DFT results

Task: estimate the GGA-PBE result for AgS3 (space group Im-3m).
Answer: bulk modulus K 83 GPa